Within DFT-HSE06, the (100) facet of vanadium carbide V3C [Pnma, orthorhombic] (8.2 Å film) is found to have a density of states within about 0.2 eV of the Fermi energy of 0.453 states/eV per atom.